Calculated properties

| Formula | Symmetry | Case | Method | Volume [Å³ per atom] |
|---|---|---|---|---|
| CdPb2S6Sn3 | C2/m, #12 | -3% uniaxial strain along [100] | DFT-PBEsol | 23.6 |